| crystal | symmetry | system | theory | alloy mixing energy E_mix [meV per atom] | enthalpic interaction parameter [eV per shared site] | volumetric mass density [g/cc] | departure of the cell volume from Vegard's law (positive if larger) [%] |
|---|---|---|---|---|---|---|---|
| Cu3AsS2Se2 | I-42m | random solid solution | r2SCAN | 6.8 | 0.054 | 5.13 | 0.0 |